First-principles data

* spinel ZnCr₂S₄: r2SCAN average QTAIM atomic volume of Zn 13.4 Å3, average QTAIM atomic volume of Cr 9.6 Å3, average QTAIM atomic volume of S 23.1 Å3
* tetragonal ScPt₂Au (I4/mmm): r2SCAN average QTAIM atomic volume of Sc 9.5 Å3, average QTAIM atomic volume of Pt 19.1 Å3, average QTAIM atomic volume of Au 18.3 Å3
* monoclinic Cu₇AlSe₈ (C2): r2SCAN average QTAIM atomic volume of Cu 14.3 Å3, average QTAIM atomic volume of Al 6.4 Å3, average QTAIM atomic volume of Se 27.7 Å3
* tetragonal MgRhPd₆ (P4/mmm): r2SCAN average QTAIM atomic volume of Mg 5.3 Å3, average QTAIM atomic volume of Rh 14.8 Å3, average QTAIM atomic volume of Pd 16.6 Å3
* Mg3Ag8 (C2/m): r2SCAN average QTAIM atomic volume of Mg 6.2 Å3, average QTAIM atomic volume of Ag 21.7 Å3
* monoclinic Cs₄GaBr₇ (C2): r²SCAN+rVV10 average QTAIM atomic volume of Cs 39.8 Å3, average QTAIM atomic volume of Ga 12.2 Å3, average QTAIM atomic volume of Br 42.2 Å3
* antiperovskite Ni₃PdN: r2SCAN average QTAIM atomic volume of Ni 9.8 Å3, average QTAIM atomic volume of Pd 16.3 Å3, average QTAIM atomic volume of N 7.8 Å3
* monoclinic La₂AuC₂ (C2/c): r2SCAN average QTAIM atomic volume of La 22.1 Å3, average QTAIM atomic volume of Au 35.0 Å3, average QTAIM atomic volume of C 15.0 Å3